First-principles data

r2SCAN+U shifted to the HSE06 gap gives monoclinic V<sub>5</sub>O<sub>12</sub> [C2] a direct-transition absorption onset at α = 1 × 10⁴ cm⁻¹ of 3.23 eV, a calculated absorption edge offset above E<sub>g</sub> of 0.58 eV, a direct-transition absorption onset at α = 10 × 10⁴ cm⁻¹ of 4.17 eV, a direct-transition absorption coefficient α(589 nm) of 0.00 per μm and an ideal solar conversion efficiency of a 0.5 micron thick PV cell without phonon-assisted absorption of 2.1 %.
r2SCAN gives orthorhombic YAuGa<sub>2</sub> [Cmcm] a closest Ga–Ga contact distance of 2.55 Å, a minimum Au–Ga interatomic distance of 2.71 Å and a minimum Y–Ga interatomic distance of 3.02 Å.
r2SCAN+rVV10 predicts that rhombohedral AuSb<sub>3</sub> [R-3m] has an unscreened Drude ħω_p of 8.95 eV, a minimum unscreened plasma energy over polarizations of 8.74 eV, a lowest plasmon energy of 15.49 eV, a plasmonic FOM (−Re ε/Im ε) at 633 nm of 2.1, a solar-weighted absorptance of an optically thick sample of 12 % and a T<sub>vis</sub> of a 10 nm film of 14 %.
r2SCAN predicts that tetragonal CaYPd [I4mm] has a ρλ figure of merit along the worst transport axis of 15.6 ×10⁻¹⁶ Ω m².
r2SCAN predicts that orthorhombic CuMnNbS<sub>4</sub> [Imma] has a largest spin magnetic moment in an atom-centered sphere of 3.95 μB, a mean spin splitting ⟨ΔE<sub>s</sub>⟩ of the filled bands (topmost 1 eV) of 0.110 eV, an average spin splitting in the lowest 1 eV of unoccupied states of 0.096 eV, a maximal spin polarization P of the charge current of 33 % and an energy difference E<sub>non</sub>-AM − E<sub>AM</sub> between the most stable non-altermagnetic and altermagnetic orders of 9.1 meV per magnetic atom.
r2SCAN+rVV10 gives Ba2Sr2As2O [I4/mmm] a C11 of 104 GPa, a C12 of 25.2 GPa, a C13 of 23.1 GPa, a C33 of 90.4 GPa, a C44 of 23.4 GPa and a C66 of 38.5 GPa.
r2SCAN predicts that ScAgAu3 [Cm] has an electric field gradient V<sub>zz</sub> at Sc of 1.17 ×10²¹ V/m², a scandium electric field gradient (EFG) asymmetry parameter of 0.86, a size of the Sc NMR quadrupolar coupling C<sub>Q</sub> of 6.21 MHz, a highest-frequency Sc NQR line of 1.22 MHz, an electric field gradient V<sub>zz</sub> at Ag of -3.58 ×10²¹ V/m² and a silver electric field gradient (EFG) asymmetry parameter of 0.71.
r2SCAN+rVV10 gives tetragonal GaNbO<sub>4</sub> [I-4] a calculated hydrostatic deformation potential of the lowest direct gap (dE/d ln V) of -0.42 eV and a bulk modulus −V(∂P/∂V) of 5.7 GPa.
r2SCAN+rVV10 gives orthorhombic RbLaZnSe<sub>3</sub> [Cmcm] a conduction-band density-of-states effective mass of 0.36 m_e, an effective density of states in the conduction band at 300 K of 5.5e+18 per cm³, an energy distance from the lowest conduction band to the next of 0.48 eV, an effective mass of a hole (m*<sub>h</sub>) of 1.1 m_e, a DOS effective mass m*<sub>DOS</sub> (holes) of 2.6 m_e and an effective density of states in the valence band at 300 K of 1.1e+20 per cm³.
r2SCAN predicts that orthorhombic Rb<sub>2</sub>LiCuH<sub>4</sub> [Fddd] has an electric field gradient V<sub>zz</sub> at H of 0.51 ×10²¹ V/m², a hydrogen electric field gradient (EFG) asymmetry parameter of 0.60, a size of the H NMR quadrupolar coupling C<sub>Q</sub> of 0.035 MHz and a highest-frequency H NQR line of 0.032 MHz.
r2SCAN predicts that GdWN3 [P21/m] has a m<sub>e</sub>* of 1.10 m_e.
HSE06 gives trigonal Hg<sub>3</sub>CrSe<sub>2</sub>F<sub>6</sub> [P-3m1] a calculated E<sub>g</sub> (direct) of 3.01 eV and a calculated energy gap including spin-orbit interaction of 2.95 eV.
r2SCAN predicts that orthorhombic V<sub>2</sub>MoGe<sub>6</sub> [C222] has a size of the Mo NMR quadrupolar coupling C<sub>Q</sub> of 0.708 MHz and a highest-frequency Mo NQR line of 0.198 MHz.
r2SCAN predicts that orthorhombic Zr<sub>6</sub>Cu<sub>5</sub>Ga [Immm] has an intraband plasma frequency of 2.55 eV, a root-mean-square Fermi velocity of 2.42 ×10⁵ m/s, a bulk resistivity × electron mean free path of 20.5 ×10⁻¹⁶ Ω m², a minimum unscreened plasma frequency of 2.43 eV, a plasma frequency along the direction where it is highest of 2.70 eV and a ρ<sub>0λ</sub> along the best axis of 18.5 ×10⁻¹⁶ Ω m².
r2SCAN predicts that monoclinic La<sub>3</sub>Rh<sub>2</sub>Ga<sub>3</sub> [C2/m] has an average QTAIM atomic volume of La of 23.6 Å^3, an average QTAIM atomic volume of Rh of 21.8 Å^3 and an average QTAIM atomic volume of Ga of 24.8 Å^3.
r2SCAN+rVV10 shifted to the HSE06 gap gives triclinic C<sub>13</sub>H<sub>9</sub>N<sub>3</sub>O<sub>6</sub>S<sub>2</sub> [P-1] a principal refractive index at 589 nm (axis close to the bc-plane normal) of 1.82, a refractive index at 589 nm for light polarized at 45° to b of 2.13 and a n at 589 nm along the indicatrix axis 38° from the crystallographic c axis of 2.24.